formula & space group & case & theory & remark & ΔE_f [eV] \\
\hline
trigonal TaMoS3Se & P-3m1, #164 & neutral selenium antisite on the sulfur site (Se_S) (site 3 of 3), 36-atom supercell, referenced to the pure elements & optB88-vdW & doubtful: it includes the strain energy of another functional's geometry & 0.87 \\
tetragonal Ca2Ir4Ga3Sn & P-4m2, #115 & neutral gallium vacancy defect (Vac_Ga) (5-fold site), 30-atom supercell, referenced to the pure elements & GGA-PBEsol & - & 2.87 \\